Calculated properties

crystal & space group & system & functional & surface energy [J/m2] \\
\hline
orthorhombic Zn$_{2}$HfO$_{4}$ & Pbam, No. 55 & (010) surface, slab thickness = 14.4 Å & r²SCAN & 0.55 \\
VIr8Ni2 & C2/m & (100) surface, 13.0 Å film & r²SCAN & 2.76 \\
hexagonal MgYZn & P$\bar{6}$2m, No. 189 & (10$\bar{1}$0) surface, slab thickness = 12.9 Å & r²SCAN & 1.32 \\
Pb2CdSeTe2 & C2/m & (110) surface, 4.2 Å film & PET-OMAD-S (machine-learned potential) & 0.29 \\